crystal & system & functional & remark & result \\
\hline
cation-codoped polar orthorhombic ZrO$_2$ containing Y (12.5% of cation sites) and W (6.25% of cation sites) & zero pressure, single Zr$_{26}$Y$_4$W$_2$O$_{64}$ SQS realization, uniform (no nucleation or domain walls) switching through the tetragonal phase & r2SCAN+rVV10 & not checked against measurements; the path passes a structure below both polar states; the tetragonal structure is distorted & switching barrier 18.4 meV per formula unit \\
wz-ZnS with a cation-site Cd concentration of 4.17% & fully relaxed, one Zn$_{46}$Cd$_2$S$_{48}$ SQS, uniform switching through the layered hexagonal (P6_3/mmc) structure & PBEsol & not checked against measurements & switching barrier 334.8 meV per formula unit; energy of the reversed state relative to the start, with the dopants left in place 0.0 meV per formula unit; spontaneous polarization (half the charge switched along c) 63.9 μC/cm² \\
polar orthorhombic (Pca21) HfO2 with Si on 3.12% of the cation sites and Ce on 3.12% of the cation sites & stress-free, one quasi-random Hf30SiCeO64 cell, uniform polarization reversal with oxygen crossing the cation planes, through Pbcm & r2SCAN+rVV10 & not checked against measurements & switching barrier 172.7 meV per formula unit; energy of the reversed state relative to the start, with the dopants left in place 1.1 meV per formula unit; spontaneous polarization (half the charge switched along c) 73.9 μC/cm² \\
wurtzite AlN with In on 4.17% of the cation sites and Lu on 4.17% of the cation sites & stress-free, one quasi-random Al44In2Lu2N48 cell, uniform polarization reversal through the layered hexagonal structure & LDA & not checked against measurements & switching barrier 200.4 meV per formula unit; energy of the reversed state relative to the start, with the dopants left in place 2.0 meV per formula unit; spontaneous polarization (half the charge switched along c) 131.7 μC/cm² \\
polar Pca2₁ Hf$_{0.5}$Zr$_{0.5}$O$_2$ containing Ba on 6.25% of cation sites together with compensating O-site vacancies on 3.12% of O sites & (001) film, ε$_{xx}$ = ε$_{yy}$ = +2%, single SQS cell (Hf$_{15}$Zr$_{15}$Ba$_2$O$_{62}$), lowest unconstrained switching pathway found, 32 f.u. switched & LDA & not checked against measurements & switching barrier 38.2 meV per formula unit \\
wurtzite AlN with Zn on 16.7% of the cation sites and Zr on 16.7% of the cation sites & (0001) film at -2% biaxial strain, one quasi-random Al32Zn8Zr8N48 cell, uniform polarization reversal through the layered hexagonal structure & HSE06 on r2SCAN+rVV10 geometries & not checked against measurements & switching barrier 441.6 meV per formula unit \\
wurtzite GaN with Zn on 8.33% of the cation sites and Ge on 8.33% of the cation sites & stress-free, one quasi-random Ga40Zn4Ge4N48 cell, lowest unconstrained path found for polarization reversal in 48 formula units & PBEsol & not checked against measurements & switching barrier 106.7 meV per formula unit \\
wurtzite AlN co-doped with B (16.7% of cation sites) and Lu (16.7% of cation sites) & fully relaxed, one Al$_{32}$B$_8$Lu$_8$N$_{48}$ SQS, uniform switching through the layered hexagonal (P6_3/mmc) structure & r2SCAN+rVV10 & not checked against measurements & switching barrier 255.2 meV per formula unit; energy of the reversed state relative to the start, with the dopants left in place -16.6 meV per formula unit; spontaneous polarization (half the charge switched along c) 123.4 μC/cm² \\